First-principles data

| Compound | Case | Method | Remark | Result |
|---|---|---|---|---|
| amorphous SiO2 with 4.1 OH/nm² | band of the antisymmetric Mo-O stretch of O bonded to Mo and Si (mixed with the Si-O stretch of OH bonded to Si; one mode per cell) at the reacting site after the step O-H* + O-MoCl4* → (O)2MoCl3* + HCl (earlier: MoCl5 binds at O-H and loses Cl as HCl), 1.5 nm² surface cell | r2SCAN+rVV10 | one small patch, and a learned potential made the glass; the product may have lower forms | mean length of the stretching bonds 1.794 Å; Cartesian force constant between the bond's two atoms (along the bond) 28.9 eV/Å²; share of the named motion in the band 27 % |
| otherwise Cl-terminated Si(001)-2×1 | band of the Se-H stretch of SeH bonded to Si (one mode per cell) at the reacting site after the step H2Se(g) → SeH* + H* (at the two atoms of one dimer (bare Si and bare Si)), 2.4 nm² surface cell | r2SCAN+rVV10 | the product may have lower forms | mean length of the stretching bonds 1.473 Å; Cartesian force constant between the bond's two atoms (along the bond) 20.6 eV/Å² |